First-principles data

With DD-r2SCAN, we obtain for Al on Hf's site next to Ta on Hf's site in HfZrO4 in Pc (an ordered alloy, in its lowest form at each charge) (remark: the supercell may bias an open shell's anisotropy; not checked against measurements) a formation energy shift per percent of tensile biaxial (001) strain, q = -1, at EF = EV of 69 meV/% and a dE_f/dε (uniaxial stress ∥ [100], tensile ε > 0, q = -1, EF = E_VBM) of 16 meV/%.

With HSE06, we obtain for a defect pair of substitutional In on the Hf site and substitutional Nb on the Hf site in monoclinic HfO2 (lowest-energy configuration for each charge state) (remark: the supercell may bias an open shell's anisotropy; not checked against measurements) a formation energy shift per percent of tensile biaxial (001) strain, q = +1, at EF = EV of 48 meV/% and a dE_f/dε (uniaxial stress ∥ [100], tensile ε > 0, q = +1, EF = E_VBM) of 25 meV/%.

Calculations on a defect pair of substitutional Y on the Al site and substitutional Zn on the Al site in sapphire (Al2O3) (lowest-energy configuration for each charge state) with HSEsol (remark: the supercell may bias an open shell's anisotropy; not checked against measurements) yield a formation energy shift per percent of tensile biaxial (001) strain, q = +1, at EF = EV of -498 meV/%, a strain derivative of the defect formation energy for uniaxial stress along [100] (tensile strain positive), charge state +1, EF at the VBM, minimum over defect orientations of -209 meV/% and a max. dE_f/dε over orientations (uniaxial stress ∥ [100], tensile ε > 0, q = +1, EF = E_VBM) of -143 meV/%.

With r²SCAN, we obtain for a defect pair of substitutional B on the Si site and substitutional Ge on the Si site in β-Si3N4 (lowest-energy configuration for each charge state) (remark: the supercell may bias an open shell's anisotropy; not checked against measurements) a slope of the defect formation energy versus biaxial strain in the (001) plane (tensile positive) for charge state 0 of 11 meV/%, a lowest slope of formation energy vs. tensile strain among defect orientations, uniaxial stress along [100], charge 0 of -8 meV/% and a dE_f/dε for uniaxial stress ∥ [100] (ε > 0 in tension, q = 0, max. over orientations) of 16 meV/%.